Calculated properties

At the DFT-PBEsol level, AgHF2(11-20) surface (R-3m) (5.6 Å slab) shows a γ_surf of 0.20 J/m².

According to DFT-r2SCAN, the (010) surface of In4GaAs2Sb3 (Cm) (8.9 Å film) has a γ_surf of 0.44 J/m².

At the Stillinger-Weber (force field) level, the (11-20) surface of Zn2SeTe (R3m) (8.4 Å film) shows a γ_surf of 0.78 J/m².

According to WC, hexagonal close-packed Ti(0001) surface (6.9 Å slab) (remark: doubtful: it includes the strain energy of another functional's geometry) has a γ_surf of 2.19 J/m². In experiments on Ti (P63/mmc), the mean surface energy is 1.7 J/m².